Calculated properties

r2SCAN+rVV10 run on Na2OsBr6 (P21/c) finished: EFG V_zz (Na) = 0.44 ×10²¹ V/m², EFG asymmetry parameter η at the Na site = 0.55, size of the Na NMR quadrupolar coupling C_Q = 1.12 MHz, Na NQR frequency ν_NQR (highest line) = 0.586 MHz